DFT results

| formula | space group | system | functional | remark | result |
|---|---|---|---|---|---|
| wurtzite AlN | P63mc | B on Al's site next to Si on Al's site, charge 0, spin 1/2, about C1 symmetry, nucleus: Si with 4 N at 1.69 to 1.80 Å, part of the defect, 3.78 Å from the atom with the most spin | DD-PBE0 on HSE06 geometries | - | net spin on the atom (in its Voronoi cell) 0.001 electrons |
| clean p(2×2)-reconstructed Si(100) surface with asymmetric dimers | - | band of the rock of CH3 bonded to Si (mixed with the antisymmetric Si-C stretch of CH3 bonded to Si; the 3rd highest in wavenumber of 3 such; 2 modes per cell) at the reacting site after the step SiMe3Cl → SiMe3* + Cl*, 1.2 nm² supercell | rev-vdW-DF2 | the product may have lower forms | harmonic wavenumber (intensity-weighted mean) 684 cm-1 |
| β-Ga2O3 | C2/m | S on O's site next to a vacancy of O, charge +1, spin 1/2, on the O site with 3 Ga at a mean 1.91 Å and the O site with 3 Ga at a mean 1.91 Å, about C1 symmetry, nucleus: O with 4 Ga at 1.92 to 2.08 Å, 4.23 Å from the atom with the most spin | r²SCAN on HSE06 geometries | this charge is never the stable one; in a test radical the isotropic part was over 25% off the all-electron value | isotropic ¹⁷O hyperfine coupling a -30.7 MHz; axial ¹⁷O hyperfine coupling b (A∥ = a + 2b) -3.41 MHz |
| 4H-SiC | - | (v_Si + Ti_Si) complex, Si_h–Si_k site pair, M(q = -2) = 2 μ_B, M(q = -3) = 1 μ_B | hybrid DFT (HSE06) | from an extrapolated curve; such barriers missed their lab check, and real ones can be far lower | classical capture barrier from the configuration-coordinate curves (electron capture at charge -2) 0.03 eV |
| SrF2(111) | - | reaction Sr(NMe2)* + F* + HNMe2(g) → Sr(NMe2)2* + HF(g) at a top Sr atom (originally bonded to 7 F), 1.29 nm² cell | RPBE//r²SCAN+rVV10 | not checked against measurements | reaction energy of the ligand's uptake 2.71 eV |
| individual Bi atom on the (100) surface of Mo | - | - | transition-state theory on RPBE with PBEsol's prefactor | the same calculation in r2SCAN+rVV10 missed its lab check on barriers | rate per path of hopping in the easiest direction (25 °C) 0.034 s⁻¹; rate per path of hopping in the easiest direction (100 °C) 21 s⁻¹; rate per path of hopping in the easiest direction (250 °C) 31000 s⁻¹; rate per path of hopping in the easiest direction (400 °C) 1.8e+06 s⁻¹ |
| Y₂O₃(111) (bixbyite, fluorinated, bridging F at 3.1 nm⁻²) | - | C atom (in C2H5S; bonded to 3 H and C) of reacted EtSH (split into C2H5S (on Y) and H (on O)), adsorbate coverage of 0.52 per nm² | r²SCAN+rVV10 | other products may be lower | bond length C-H 1.09 Å; bond length C-C 1.52 Å; height above the adsorbate-free surface's top heavy atom 2.6 Å |
| monoclinic HfO₂ | - | (v_O + Mg_Hf) complex, at the O site with 3 Hf neighbors (average distance 2.08 Å), spin moment 0 μB in the 0 charge state and 1 μB in the -1 charge state, with the 0 charge state in a metastable structure | HISS | such values missed their lab check | vertical emission energy if radiative (electron capture at charge 0) 0.29 eV; vertical photoionization energy (electron release from charge -1) 2.84 eV |
| the reaction CoCl2* → CoCl* + Cl* on Co/Si-terminated CoSi(100) precovered with 15.4 H per nm² | - | 1.17 nm² cell | optB88-vdW//rev-vdW-DF2 | the same calculation in rev-vdW-DF2 missed its lab check on clean surfaces' barriers; the barrier may be too high, as the path starts above the reactants' lowest state | activation barrier from the adsorbed reactant 0.89 eV; energy of the transition state relative to the gas-phase reactant -1.88 eV; energy of the transition state less that on the clean surface, both relative to the gas 1.34 eV |
| a-SiO₂ with 4.1 F/nm² | - | ligand transfer F* + SOCl2 → Cl* + SOFCl, which hands Cl to a top Si atom (originally bonded to 3 O and 1 F), surface unit cell of 1.45 nm² | ωB97M-V//r²SCAN+rVV10 | not checked against measurements; one patch of a glass that a learned potential made; the surface is metastable, as it has a lower form | adsorption energy before reaction (negative if bound) -0.50 eV; reaction energy (from the separated reactants to the separated products) 0.39 eV; reaction energy (from the separated reactants to the adsorbed products, before desorption) -0.05 eV; desorption energy of the gaseous product 0.44 eV |
| corundum (Al₂O₃) | - | Mo_Al, μ_tot(q = -1) = 2 μB, μ_tot(q = -2) = 1 μB | hybrid DFT (HSE06) | such barriers missed their lab check, and real ones can be far lower | classical capture barrier from the configuration-coordinate curves (electron capture at charge -1) 0.16 eV; Marcus capture barrier (electron capture at charge -1) 0.16 eV |
| BH₂(ads) on Ru(101̄5) with an initial acetylacetonate coverage of 1.8 per nm² | - | 1.69 nm² cell, acac: acetylacetonate | RPBE//rev-vdW-DF2 | the same calculation in rev-vdW-DF2 missed its lab check on clean surfaces; the clean surface's cell may differ in width | change in adsorption energy from the clean surface (positive if weaker) -0.08 eV |
| rutile GeO₂ | P4₂/mnm | Y_Ge, charge 0, spin 1/2, about Cs symmetry, nucleus: Ge with 6 O at 1.87 to 1.92 Å, 3.22 Å from the atom with the most spin | DD-PBE0 on HSE06 geometries | the isotropic part lacks core polarization | isotropic ⁷³Ge hyperfine coupling a 1.26 MHz; axial ⁷³Ge hyperfine coupling b (A∥ = a + 2b) -0.06 MHz |
| bare Rh(111) | - | band of the in-plane vibration of H bonded to three Rh (the higher in wavenumber of 2 such; one mode per cell) at the reacting site before the step Me* + H* → CH4 (earlier: CH4 dissociates at a bond to H), 1.0 nm² cell | rev-vdW-DF2 | not checked against measurements | infrared intensity (per cell, field normal to the surface) 0.0 km/mol |
| antiferrodistortive SrTiO₃ | - | (Na_Sr + Na_Sr) complex, charge -1, spin 1/2, about C1 symmetry, nucleus: Sr with 12 O at 2.59 to 2.93 Å, 2.79 Å from the atom with the most spin | DD-PBE0 on HSE06 geometries | this charge is never the stable one; some of the distortion may be the host's own | quadrupole coupling eQVzz/h of ⁸⁷Sr -7.62 MHz; net spin on the atom (in its Voronoi cell) -0.003 electrons |
| wurtzite (B4) ZnO with a bare (101̄0) surface | - | surface Zn atom (bonded to 3 O, and to Cl of the adsorbate; level with the adsorbate-free surface's top heavy atom) beside intact adsorbed MoO2Cl2, adsorbate coverage of 0.75 per nm² | HSE06 ΔSCF on r²SCAN+rVV10 geometries | its lab check passed, but had no case like this; partly dissociated, with a bond stretched by over 18%; at best metastable, as a reacted form is lower | core-level Zn 2p3/2 binding-energy shift (relative to the substrate's own line) 0.98 eV |
| zirconium–oxygen bond rupture by H₂O₂ in water, with the oxygen–oxygen bond preserved, for the Zr(OSiH₃)₂(OH)–OSiH₃ cluster representing zirconium silicate | - | extra explicit waters: 3, etchant: 1 M, path: new group binds to the metal first | LC-ωPBE-D3(BJ)/SMD//B3LYP-D4 | this method missed its lab check; includes the metal's uptake of water; the metal may hold too few waters; forms with a further bridge, which can be much lower, were left out | Gibbs energy of the third intermediate relative to the separated reactants (with the bond whole and a new group other than water on the metal, 25 °C) -13.3 kJ/mol; Gibbs energy of the fourth transition state relative to the separated reactants (Zr-O breaks, 25 °C) 13.3 kJ/mol; Gibbs energy of the product complex relative to the separated reactants (25 °C) -7.1 kJ/mol |
| amorphous In-Ga-Zn oxide (In:Ga:Zn = 1:3:6) | - | Zn atom (bonded to 4 O at 1.94 to 2.04 Å) (the higher in coupling of 2 such), defect-free, quenched sample 6 | DFT (r2SCAN) | such values missed their lab check; a learned potential made the glass | quadrupole coupling C_Q of ⁶⁷Zn 17.7 MHz; field-gradient asymmetry η 0.59 |
| Al₈SbAs₇ | F4̄3m | S_Sb, atomically ordered alloy | hybrid DFT (HSE06) | this method missed its lab check | highest stable charge 1 e; lowest stable charge 0.00 e |
| wurtzite BeO | - | (F_O + B_Be) complex, charge 0, atom: B with 3 O at 1.45 to 1.62 Å and 2 Be at 1.88 to 1.97 Å, part of the defect | HSE06 ΔSCF on r²SCAN geometries | such values missed their lab check, which had only other elements | core-level B 1s binding-energy shift (relative to B on Be's site at charge +1) -4.24 eV |
| gallium dangling bond back-bonded to three nitrogen atoms near the interface of SiO₂ on polar GaN faces | - | 0.7 Å into the GaN from interface 1, the Ga face, (0001), of GaN against SiO2, total charge 0, reaction: Ga• + HF → Ga-F + H | r²SCAN+rVV10 | one path at one site in one model; not checked against measurements | reaction energy from separated reactants to separated products 0.50 eV |
| Ge-Ge bond oxidation of GeH(GeH₃)₂-GeH₃ (germanium cluster model) by H₂O₂ with F⁻ in aqueous solution | - | 3 additional explicit water molecules, 1 M preassociated etchant, single-step oxidation | ωB97M-V/C-PCM//B3LYP-D4 | this method missed its lab check; the change with temperature is unreliable; ωB97M-V's barriers for Ge and SiGe are far above those from measured etch rates | log10 of the Eyring rate per bond in s⁻¹ (80 °C, 1 mol/L of preassociated etchant) -12.1 |
| β-Si3N4(0001) with 6.0 Si-H and 6.0 NH per nm² | - | surface N atom (bonded to 2 H and 2 Si; donating an H bond to Br; 0.1 Å below the adsorbate-free surface's top heavy atom) beside reacted HBr (split into Br (with no bond to the surface) and H (on N)), adsorbate coverage of 0.67 per nm² | r²SCAN ΔSCF on r²SCAN+rVV10 geometries | its lab check passed, but had no case like this; other products may be lower | core-level N 1s binding energy (from the vacuum level of the adsorbate-free surface, calibrated to one measured line) 404.10 eV; core-level N 1s binding-energy shift (relative to the substrate's own line) 2.61 eV; initial-state part of the N 1s shift (relative to the substrate's own line) 2.29 eV; final-state (screening) part of the N 1s shift (relative to the substrate's own line) 0.32 eV |
| vapor-phase ligand metathesis of CuI with AlH(CH₃)₂ giving CuH and Al(CH₃)₂I | - | - | ωB97M-V//ωB97X-D3(BJ) | not checked against measurements | reaction enthalpy at 298 K 3.5 kJ/mol; Gibbs energy of reaction at 100 °C and 1 bar 6.8 kJ/mol; Gibbs energy of reaction at 200 °C and 1 bar 7.8 kJ/mol; Gibbs energy of reaction at 300 °C and 1 bar 8.8 kJ/mol; Gibbs energy of reaction at 400 °C and 1 bar 9.7 kJ/mol |
| near-interface H interstitial at coherently strained Al₀.₅Ga₀.₅N on GaN(0001) | - | 2.6 Å into the Al0.5Ga0.5N from interface 2, the N face, (000-1), of GaN against Al0.5Ga0.5N, bonded to 1 Ga + 1 N at charge +1, bonded to 1 Al + 2 Ga at charge -1 | DFT (r2SCAN) | one site in one model; the same calculation in HSE06 missed its lab check | effective correlation energy U (charge 0) -1.62 eV |
| TiAlN₂ | I4₁/amd | bound C–vacancy pair, with the vacancy on the Ti site,, C next to 1 N, one Al atom moved from its own site to a site of Ti, host N displaced off the lattice sites, including the vacancy's formation, C taken from CH4 with release of H2, removed Ti referred to the pure element | DFT (r2SCAN) | not checked against measurements; a site further from the vacancy may bind it more | solution energy (without zero-point energy) 8.22 eV; solution energy (with zero-point energy) 7.70 eV |
| YAG (Y₃Al₅O₁₂) | Ia3̄d | Kᵢ | r²SCAN with HSE06 band edges | a lower state may be missing; a further charge may be stable | highest stable charge 1 e; lowest stable charge 0.00 e |
| a shorted capacitor of polar (Pca21) Hf0.5Zr0.5O2 (001) between Si-ended CoSi2(001) electrodes | - | 8 cation planes thick, ordered alloy, fluorite-type CoSi2 strained to fit the film, abrupt single-domain model, polarization counted from cubic fluorite, with 1/2 O removed and 1/2 N added for each outermost cation at its top interface, polarized away from the top interface, planes counted from the interface that the polarization points away from | r²SCAN+rVV10 | not checked against measurements; the electrode is strained by up to 5.1% | mean cation Bader charge in cation plane 1 2.52 e; mean cation Bader charge in cation plane 2 2.67 e; mean cation Bader charge in cation plane 3 2.67 e; mean cation Bader charge in cation plane 4 2.67 e; mean cation Bader charge in cation plane 5 2.67 e; mean cation Bader charge in cation plane 6 2.67 e |
| initially bare Al(110), then modified (added F: 6.7 per nm²) | - | recoil ejection of AlF from the surface, kick along the outward normal to the group AlF as a whole with ligands that it shared with its neighbours, which has 7 Al-Al and 1 F-Al bonds to the surface and whose Al lies 3.85 Å below the highest atom, 0.90 nm² cell at 0 K | DFT (r2SCAN) | - | mean length of its Al-Al bonds to the surface (before the kick) 2.81 Å; length of its F-Al bond to the surface (before the kick) 1.82 Å; Al-F bond length within the group (before the kick) 1.83 Å; total Bader charge of the group (before the kick) -0.48 e; Bader charge of the kicked Al (before the kick) 0.44 e; mean Bader charge of the Al bonded to it (before the kick) 0.39 e |
| a-InGaZnO (In:Ga:Zn = 2:1:2) | - | O atom (of a hydroxyl; neighbours Zn at 1.96 Å (which has 4 O), Zn at 1.96 Å (4 O), Zn at 2.19 Å (5 O); H at 0.978 Å; 0.98 Å from the defect) at interstitial H (charge +1; as a hydroxyl; nearest metals Zn at 2.4 Å, Zn at 2.5 Å, Zn at 2.5 Å, In at 2.6 Å and In at 3.0 Å) | HSE06 on r²SCAN geometries | such values missed their lab check; a learned potential made the glass; includes a lasting rearrangement of the glass | quadrupole coupling C_Q of ¹⁷O -5.93 MHz; field-gradient asymmetry η 0.56 |
| otherwise Cl-covered Ge(001)-2×1 | - | reaction GeCl4(g) → GeCl3* + Cl* (dissociative adsorption) at the two atoms of one dimer (bare Ge and bare Ge), 2.56 nm² cell | HSE06-D3(BJ)//r²SCAN+rVV10 | r2SCAN+rVV10 missed its lab check on barriers | activation barrier (from the adsorbed state) 0.56 eV; transition-state energy (relative to the separated reactants) -0.26 eV; reverse barrier 1.76 eV; overall barrier (largest rise from any state to a later one) 0.56 eV |
| amorphous In-Ga-Zn oxide (In:Ga:Zn = 4:2:3) | - | In atom (neighbours O at 2.14, 2.15, 2.18, 2.23, 2.23 and 2.37 Å; nearest metal Zn at 3.02 Å; 4.8 Å from the defect) at an O vacancy with one H 2.8 Å away (charge 0; as H on metal; the missing O was bonded to 2 In and 1 Ga; the metals nearest to the vacant site are Ga at 1.8 Å, Ga at 2.3 Å, In at 2.4 Å, Zn at 2.5 Å and In at 2.9 Å) | HSE06 on r²SCAN geometries | not checked against measurements; a learned potential made the glass; it may ionize in a larger cell; this method's Ga and In couplings were 30 to 70% too small in two measured radicals; the isotropic part lacks core polarization; this form is never the stable one in HSE06 | isotropic ¹¹⁵In hyperfine coupling 91.0 MHz; principal ¹¹⁵In hyperfine value (smallest in size) 89.0 MHz; principal ¹¹⁵In hyperfine value (middle in size) 89.0 MHz; principal ¹¹⁵In hyperfine value (largest in size) 96.0 MHz |